Calculated properties

gaseous Sn(tBu) (name: (tert-butyl)tin) was studied in binary-encounter-Bethe (BEB) theory on G0W0 levels//ωB97X-D3(BJ) (remark: not checked against measurements), where its electron-impact TICS at 50 eV equals 17.0 Å², its electron-impact TICS at 70 eV equals 17.2 Å², its electron-impact TICS at 100 eV equals 16.1 Å², its electron-impact TICS at 200 eV equals 12.1 Å², its electron-impact TICS at 500 eV equals 6.85 Å² and its electron-impact TICS at 1000 eV equals 4.09 Å².
Within binary-encounter-Bethe (BEB) theory on Hartree-Fock orbitals with an ωB97M-V threshold, gaseous Ti(NMe2)3(O2CH) (name: tris(dimethylamido)(formato)titanium) (remark: not checked against measurements) is found to have an electron-impact TICS at 50 eV of 28.0 Å², an electron-impact TICS at 70 eV of 30.4 Å², an electron-impact TICS at 100 eV of 30.2 Å², an electron-impact TICS at 200 eV of 24.6 Å², an electron-impact TICS at 500 eV of 14.8 Å² and an electron-impact TICS at 1000 eV of 9.03 Å².
Within binary-encounter-Bethe (BEB) theory on G0W0 levels//ωB97X-D3(BJ), gaseous HfMeF (name: fluoro(methyl)hafnium) (remark: not checked against measurements; the spin-orbit correction may lower a closed shell slightly too much) is found to have an electron-impact TICS at 50 eV of 9.77 Å², an electron-impact TICS at 70 eV of 10.0 Å², an electron-impact TICS at 100 eV of 9.62 Å², an electron-impact TICS at 200 eV of 7.59 Å², an electron-impact TICS at 500 eV of 4.49 Å² and an electron-impact TICS at 1000 eV of 2.74 Å².
Within binary-encounter-Bethe (BEB) theory on G0W0 levels//ωB97X-D3(BJ), gaseous ZrCl2(OMe) (name: dichloro(methoxo)zirconium) (remark: not checked against measurements) is found to have an electron-impact TICS at 50 eV of 15.6 Å², an electron-impact TICS at 70 eV of 16.4 Å², an electron-impact TICS at 100 eV of 15.8 Å², an electron-impact TICS at 200 eV of 12.5 Å², an electron-impact TICS at 500 eV of 7.27 Å² and an electron-impact TICS at 1000 eV of 4.40 Å².
gaseous Pt(CO)3(NMe3) (name: tricarbonyl(trimethylamine)platinum) was studied in binary-encounter-Bethe (BEB) theory on G0W0 levels//ωB97X-D3(BJ) (remark: not checked against measurements), where its electron-impact TICS at 50 eV equals 25.7 Å², its electron-impact TICS at 70 eV equals 27.7 Å², its electron-impact TICS at 100 eV equals 27.4 Å², its electron-impact TICS at 200 eV equals 22.4 Å², its electron-impact TICS at 500 eV equals 13.5 Å² and its electron-impact TICS at 1000 eV equals 8.30 Å².
Within binary-encounter-Bethe (BEB) theory on G0W0 levels//ωB97X-D3(BJ), gaseous Ta(NMe2)5 (name: pentakis(dimethylamido)tantalum (PDMAT)) (remark: not checked against measurements) is found to have an electron-impact TICS at 50 eV of 48.8 Å², an electron-impact TICS at 70 eV of 51.2 Å², an electron-impact TICS at 100 eV of 49.5 Å², an electron-impact TICS at 200 eV of 38.9 Å², an electron-impact TICS at 500 eV of 22.7 Å² and an electron-impact TICS at 1000 eV of 13.7 Å².
Within binary-encounter-Bethe (BEB) theory on G0W0 levels//ωB97X-D3(BJ), gaseous Co(NH2)(cod) (name: amido(1,5-cyclooctadiene)cobalt) (remark: not checked against measurements) is found to have an electron-impact TICS at 50 eV of 27.0 Å², an electron-impact TICS at 70 eV of 28.8 Å², an electron-impact TICS at 100 eV of 28.4 Å², an electron-impact TICS at 200 eV of 23.3 Å², an electron-impact TICS at 500 eV of 14.2 Å² and an electron-impact TICS at 1000 eV of 8.75 Å².
gaseous Zr(NEtMe) (name: (ethylmethylamido)zirconium) was studied in binary-encounter-Bethe (BEB) theory on G0W0 levels//ωB97X-D3(BJ) (remark: not checked against measurements; a ground state's spin is unsure), where its electron-impact TICS at 50 eV equals 18.7 Å², its electron-impact TICS at 70 eV equals 18.8 Å², its electron-impact TICS at 100 eV equals 17.7 Å², its electron-impact TICS at 200 eV equals 13.5 Å², its electron-impact TICS at 500 eV equals 7.71 Å² and its electron-impact TICS at 1000 eV equals 4.63 Å².
Within binary-encounter-Bethe (BEB) theory on G0W0 levels//ωB97X-D3(BJ), gaseous LuF (name: lutetium monofluoride) (remark: not checked against measurements) is found to have an electron-impact TICS at 50 eV of 6.09 Å², an electron-impact TICS at 70 eV of 6.34 Å², an electron-impact TICS at 100 eV of 6.26 Å², an electron-impact TICS at 200 eV of 5.41 Å², an electron-impact TICS at 500 eV of 3.74 Å² and an electron-impact TICS at 1000 eV of 2.57 Å².
Within binary-encounter-Bethe (BEB) theory on G0W0 levels//ωB97X-D3(BJ), gaseous Co(CO)2(NO)(CNMe) (name: dicarbonyl(methyl isocyanide)(nitrosyl)cobalt) (remark: not checked against measurements; spin-contaminated) is found to have an electron-impact TICS at 50 eV of 17.7 Å², an electron-impact TICS at 70 eV of 19.7 Å², an electron-impact TICS at 100 eV of 20.1 Å², an electron-impact TICS at 200 eV of 17.5 Å², an electron-impact TICS at 500 eV of 11.2 Å² and an electron-impact TICS at 1000 eV of 7.04 Å².
Within binary-encounter-Bethe (BEB) theory on G0W0 levels//ωB97X-D3(BJ), gaseous HfOBr (name: bromooxohafnium) (remark: not checked against measurements) is found to have an electron-impact TICS at 50 eV of 10.6 Å², an electron-impact TICS at 70 eV of 10.9 Å², an electron-impact TICS at 100 eV of 10.4 Å², an electron-impact TICS at 200 eV of 8.09 Å², an electron-impact TICS at 500 eV of 4.70 Å² and an electron-impact TICS at 1000 eV of 2.84 Å².
gaseous Hf(SH) (name: (sulfanyl)hafnium) was studied in binary-encounter-Bethe (BEB) theory on G0W0 levels//ωB97X-D3(BJ) (remark: not checked against measurements), where its electron-impact TICS at 50 eV equals 11.4 Å², its electron-impact TICS at 70 eV equals 11.1 Å², its electron-impact TICS at 100 eV equals 10.1 Å², its electron-impact TICS at 200 eV equals 7.33 Å², its electron-impact TICS at 500 eV equals 4.05 Å² and its electron-impact TICS at 1000 eV equals 2.40 Å².